Calculated properties

| crystal | space group | theory | calculated energy band gap [eV] |
|---|---|---|---|
| AgHF2 | R-3m | HSE06@PBE | 3.53 |